Simulation summary

Q: What does r2SCAN give for La3RuSn (Pm)?
A: The density of states at the Fermi level with spin-orbit coupling is 0.66 per eV per atom.

Q: What does r2SCAN give for Cs3Au3Ga (C2/m)?
A: The density of states at the Fermi level with spin-orbit coupling is 0.38 per eV per atom.

Q: What does r2SCAN give for Ag2Ba3Pt7 (R-3m)?
A: The density of states at the Fermi level with spin-orbit coupling is 0.43 per eV per atom.

Q: What does r2SCAN give for BaGa2Sn6 (P4/mmm)?
A: The density of states at the Fermi level with spin-orbit coupling is 0.46 per eV per atom.

Q: What does r2SCAN give for Rh2SnTe (P21/c)?
A: The density of states at the Fermi level with spin-orbit coupling is 0.43 per eV per atom.

Task: estimate the r2SCAN result for AgAu2Sc3 (P-3m1).
Answer: density of states at the Fermi level with spin-orbit coupling 0.66 per eV per atom

Task: estimate the r2SCAN result for Hf2Pd4Si4Zr (Immm).
Answer: density of states at the Fermi level with spin-orbit coupling 0.15 per eV per atom

Task: estimate the r2SCAN result for Ge3Ir4La2Ti (P-4m2).
Answer: density of states at the Fermi level with spin-orbit coupling 0.49 per eV per atom

Task: estimate the r2SCAN result for AlHf2Si (Amm2).
Answer: density of states at the Fermi level with spin-orbit coupling 0.48 per eV per atom and cohesive energy with SOC 5.74 eV per atom

Q: What does r2SCAN give for Ag2LaPt2 (I4/mmm)?
A: The density of states at the Fermi level with spin-orbit coupling is 0.44 per eV per atom.

Task: estimate the r2SCAN result for Au6InMg3 (P21/m).
Answer: density of states at the Fermi level with spin-orbit coupling 0.26 per eV per atom

Q: What does r2SCAN give for AuInZr2 (P4/mmm)?
A: The density of states at the Fermi level with spin-orbit coupling is 0.77 per eV per atom.